Computed values

Formula	Space group	System	Theory	Result	experimental value
baryte (BaSO4)	-	absolute temperature 300 K	DFT-r2SCAN	lattice thermal conductivity (a) 1.2 W/(m K); lattice thermal conductivity (b) 1.1 W/(m K); lattice thermal conductivity (c) 0.91 W/(m K)	thermal conductivity 1.33 W/(m K) (barite, polycrystal, 298 K)
Sr3Ag2Fe2O5Se2	I4/mmm	-	r²SCAN + spin-orbit coupling	magnetic anisotropy constant -0.25 MJ/m³; magnetic anisotropy energy -0.17 meV per magnetic atom	-
PaCdNa2S4	P2/m	-	DFT-r2SCAN	volume 23 Å³ per atom	-
La2O2Se	P-3m1	-	GW (G0W0 from r²SCAN)	calculated band gap 3.8 eV	-
KAuCl2	R-3m	197Au Mössbauer spectrum	r²SCAN+rVV10	quadrupole splitting (Au) -4.02 mm/s; field gradient Vzz (Au) -37.9 ×10²¹ V/m²; field gradient's asymmetry (Au) 0.00	-
BaAuGa2Sn	I4mm	197Au Mössbauer spectrum	DFT-r2SCAN	quadrupole splitting (Au) 0.04 mm/s	-
RhNiNa4O6	C2	-	r²SCAN+U shifted to the HSE06 gap	refractive index at 589 nm 2.15	-
ZnAuLa	Pnma	197Au Mössbauer parameters	DFT-r2SCAN	quadrupole splitting (Au) 3.36 mm/s; field gradient Vzz (Au) 31.7 ×10²¹ V/m²; field gradient's asymmetry (Au) 0.02	-
Bi(0001) deposited on Hf-terminated HfB2(0001) (aluminium diboride type)	-	-	r²SCAN+rVV10	work of adhesion (at most twice the metal's surface energy) 0.46 J/m²; contact angle 0 degrees	-
Ir2La2Si2C	C2/m	193Ir Mössbauer parameters	DFT-r2SCAN	quadrupole splitting (Ir) -1.03 mm/s; field gradient Vzz (Ir) -6.23 ×10²¹ V/m²; field gradient's asymmetry (Ir) 0.68	-
IrNiLa2O6	P-1	193Ir Mössbauer parameters	DFT-r2SCAN	quadrupole splitting (Ir) -4.59 mm/s; field gradient Vzz (Ir) -29.4 ×10²¹ V/m²; field gradient's asymmetry (Ir) 0.25	-
MnCu2AgS4	I-42m	-	r²SCAN + spin-orbit coupling	orbital moments (spins along c, Mn) 0.003 μB; orbital moments (spins along a, Ag) 0.016 μB	-